compound & system & theory & remark & result \\
\hline
amorphous InGaZnO$_4$ quenched at 3 K/ps & metal atom (of those within 4 Å) whose 1s level changes most at an O vacancy (charge +2) & LAK ΔSCF on r2SCAN geometries & not checked against measurements; a learned potential made the glass; some sites include a lasting rearrangement of the glass & 1σ of the In 3d CLS (N = 15 sites with In as that atom) 0.26 eV; 1σ of the Zn 2p CLS (N = 12 sites with Zn as that atom) 0.31 eV \\
amorphous In-Zn oxide (In:Zn = 1:1) & nearest metal to an H on metal at an O vacancy holding two H (charge +2) & r2SCAN ΔSCF & not checked against measurements; a learned potential made the glass; some sites include a lasting rearrangement of the glass & 1σ of the In 3d CLS (N = 4 sites with In as that atom) 0.21 eV \\
amorphous In-Ga-Zn oxide (In:Ga:Zn = 5:1:3) & metal atom (of those within 4 Å) whose 1s level changes most at interstitial H (charge +1) & HSE06 ΔSCF on r2SCAN geometries & not checked against measurements; a learned potential made the glass; some sites aren't minima in HSE06; some sites include a lasting rearrangement of the glass & 1σ of the In 3d CLS (N = 14 sites with In as that atom) 0.24 eV; 1σ of the Zn 2p CLS (N = 8 sites with Zn as that atom) 0.15 eV \\